Mg3NiPt2Sn3 (I-4m2) / DFT (r2SCAN) / density 8.07 g/cm³ / energy above competing phases 11 meV/atom / cohesive energy 4.00 eV/atom / states at Fermi level 0.44 per eV per atom
rammelsbergite (nickel diarsenide) (Pnnm) / DFT (r2SCAN) / density 7.10 g/cm³ / energy above competing phases -55 meV/atom / cohesive energy 3.74 eV/atom / states at Fermi level 0.39 per eV per atom; vs measured: density = 7.1 g/cm³ (rammelsbergite)
Li2NiP2 (P21/c) / DFT (r2SCAN) / density 3.30 g/cm³ / energy above competing phases -21 meV/atom / cohesive energy 3.61 eV/atom / states at Fermi level 0.05 per eV per atom
CsBi3O5 (R3m) / DFT (r2SCAN) / density 4.82 g/cm³ / energy above competing phases 328 meV/atom / cohesive energy 3.45 eV/atom
NaTlI (P4/nmm) / r2SCAN+rVV10 / density 5.99 g/cm³ / cohesive energy 2.44 eV/atom / states at Fermi level 0.21 per eV per atom
Zr5CdP4 (P-3m1) / DFT (r2SCAN) / density 5.85 g/cm³ / energy above competing phases 108 meV/atom / cohesive energy 5.52 eV/atom / states at Fermi level 0.72 per eV per atom
CsNaCuI3 (Cmcm) / r2SCAN+rVV10 / density 4.63 g/cm³ / energy above competing phases 15 meV/atom / cohesive energy 2.88 eV/atom
Lu2Fe2Ga (Immm) / DFT (r2SCAN) / density 9.64 g/cm³ / cohesive energy 4.35 eV/atom / states at Fermi level 0.619 per eV per atom
H5O2F (P21212) / r2SCAN+rVV10 / density 1.61 g/cm³ / cohesive energy 3.49 eV/atom
Rh3InGeSe2 (R-3m) / DFT (r2SCAN) / density 8.71 g/cm³ / cohesive energy 4.37 eV/atom
BaAuBH4 (R3m) / DFT (r2SCAN) / density 5.05 g/cm³ / energy above competing phases 153 meV/atom / cohesive energy 3.38 eV/atom
In3Sn4P3S4 (P1) / r2SCAN+rVV10 / density 4.95 g/cm³ / energy above competing phases 34 meV/atom / cohesive energy 3.61 eV/atom
BaPdBr6 (P312) / rev-vdW-DF2 / density 4.02 g/cm³
Li2Ti3CuBi3 (P63/mcm) / r2SCAN+rVV10 / density 8.19 g/cm³ / energy above competing phases 74 meV/atom / cohesive energy 3.58 eV/atom / states at Fermi level 0.48 per eV per atom
TcOsAl2 (P4/nmm) / DFT (r2SCAN) / density 10.31 g/cm³ / energy above competing phases 22 meV/atom / cohesive energy 5.90 eV/atom / states at Fermi level 0.40 per eV per atom
YAgS2 (P21/c) / DFT (r2SCAN) / density 4.77 g/cm³ / energy above competing phases 7 meV/atom